Compound, Space group, Functional, Result
RbZnMoF6, Imma, r2SCAN+U, mean atomic spin moment of molybdenum including its induced spin density 3 μ_B
ordered SrAu3In0.5Ga0.5, C2/m, r2SCAN meta-GGA, interband ε2 at 3 eV 4.8; interband ε2 at 5 eV 4.6
Ca2TaN3, Cmc21, r2SCAN+SOC, spin splitting of the valence band 6 meV; SOC-induced conduction-band spin splitting 0.00 meV; CB spin-splitting coefficient α 0.06 eV Å
ZrTi2Co, P4/mmm, r2SCAN meta-GGA, Fermi-level density of states 0.91 per eV per atom